Computed values

Compound, Symmetry, System, Functional, Remark, Result
Ru3WCu2Ti2, P4mm, -, HSE06, -, volume per atom 13.9 Å³/atom
ordered Pb3Cd2Se2Te0.5S2.5, Pm, "uniaxially strained by -4.5% along [100], zero transverse strain", HSE06, -, computed minimum direct energy gap 0.693 eV
Hg2PdK2Cl8, C2/m, -, PET-OMat-S (machine-learned potential), -, volume per atom 30.4 Å³/atom
CoCN2, P63/mmc, -, PBEsol, -, density of states N(E) averaged over approximately EF ± 0.4 eV 0.401 states/eV per atom
Al3NiCo2, P3m1, -, EAM (force field), -, isotropic shear modulus μ (Hill approximation) 36.01 GPa; VRH-averaged elastic modulus E 92.87 GPa; elastic stiffness c11 130.8 GPa; elastic stiffness c12 54.09 GPa; elastic stiffness c13 44.03 GPa; elastic stiffness c33 118.4 GPa
Ca2FeTaO6, P4/mmm, -, LDA, doubtful: it includes the strain energy of another functional's geometry, formation enthalpy -3.00 eV atom⁻¹
CsHSb2MoO9, P21/c, -, HSE06, doubtful: the cell isn't fully relaxed, computed minimum direct energy gap 4.072 eV; isotropic shear modulus μ (Hill approximation) 15.62 GPa; VRH-averaged elastic modulus E 40.23 GPa; Poisson's ratio νH in the Hill approximation 0.288; vL (polycrystal) 3.443 km/s; transverse sound velocity vt of the polycrystalline aggregate 1.879 km/s
Be2Si2BiAs3, C2, -, DD-r2SCANH, -, computed minimum direct energy gap 1.255 eV; median photon energy of the optical transitions 4.567 eV
CdNiF6, R-3, uniaxial strain ε = -1% along [0001], MN12-SX, -, computed minimum direct energy gap 4.366 eV
AlPd6Hf, Amm2, -, r2SCAN, -, computed Eg 0.00 eV
TaNb11, Immm, -0.5% biaxial strain in the (010) plane, r2SCAN, -, volume per atom 17.9 Å³/atom
CdLiCsSe2, Cm, -, PBEsol, doubtful: it relaxed to a cell whose proportions differ from the given one's by over 8%, formation enthalpy -1.04 eV atom⁻¹
IrInF6, R-3, -, PET-MAD-S 1.6 (machine-learned potential), without LO-TO splitting, top zone-centre optical mode 587 cm⁻¹
Ni3Pd3GeSi5, P4mm, "uniaxially strained by -3.6% along [110], zero transverse strain", PBEsol, -, density of states N(E) averaged over approximately EF ± 0.4 eV 0.292 states/eV per atom; E_strain 17.53 meV per atom; uniaxial stress (tension positive) -12.58 GPa
MoNb3N2, P3m1, -, HSE06, -, density of states N(E) averaged over approximately EF ± 0.2 eV 0.407 states/eV per atom; isotropic shear modulus μ (Hill approximation) 115.4 GPa; VRH-averaged elastic modulus E 302.7 GPa; elastic stiffness c11 444.5 GPa; elastic stiffness c12 130.0 GPa; elastic stiffness c13 205.2 GPa
BiAuRb2Cs3Sb, R3m, -, PET-OMAD-S (machine-learned potential), -, volume per atom 42.2 Å³/atom
ordered MoZr0.5Ti0.5Si2, Pm, -, r2SCAN, -, ⟨d⟩ from the Mo site to its 7 NNs 2.624 Å
Co6Nb4Ta3, R-3m, -1.5% biaxial strain parallel to (0001), MACE-MPA-0 (machine-learned potential), -, volume per atom 14.2 Å³/atom
V7Ta, I4/mmm, "+4.5% shear, axes [001] and [100]", PBEsol, doubtful, E_strain 2.378 meV per atom
La2Pd4In3Si, P-4m2, -, PBEsol, without LO-TO splitting, top zone-centre optical mode 243 cm⁻¹
Ga4SbN3, P63mc, -, PBEsol, -, bulk modulus B0 112 GPa
CdCu2GeSe2Te2, Fmm2, -, PBEsol, -, formation enthalpy -0.21 eV atom⁻¹
Sn4AgNi2, R-3m, -, PET-OMat-S (machine-learned potential), -, volume per atom 20.5 Å³/atom
Lu2InGa2N5, I4mm, -, r2SCAN, -, strong optical absorption onset E_onset at 10 μm⁻¹ 2.951 eV; reflectivity at 589 nm 26.63 %; n at 589 nm 3.100; n at 193 nm 2.191; extinction coefficient k at 193 nm 1.671
LuHBrI, P3m1, -, LDA (VWN), doubtful: it includes the strain energy of another functional's geometry, total energy with respect to the P-3m1 configuration with 10% unlike-atom pairs 0.061 meV per atom
InAlPSb, P21/m, +2% biaxial strain in the (001) plane, HSE12s, -, computed Eg 0.00 eV
H4MnO2Cl2, C2/m, uniaxial strain ε = +3% along [001], LDA+U, not the ground state; doubtful, hole effective mass (harmonic mean over directions) 1.340 m₀
HgGaSbS, R3m, -, r2SCAN, -, formation enthalpy -0.29 eV atom⁻¹
AlGa3BP5, R3m, -, PET-OMat-S (machine-learned potential), -, formation enthalpy -0.30 eV atom⁻¹
ZnRu4Ti3, R-3m, -, HISS, -, density of states N(E) averaged over approximately EF ± 0.2 eV 0.460 states/eV per atom
Ni2CoWMoSi4, C2, "100% unlike-species pairs, C2 ordering", r2SCAN+rVV10, -, formation enthalpy -0.07 eV atom⁻¹
Pb3Hg2S4Te, Imm2, -, PET-OMat-S (machine-learned potential), without LO-TO splitting, top zone-centre optical mode 222 cm⁻¹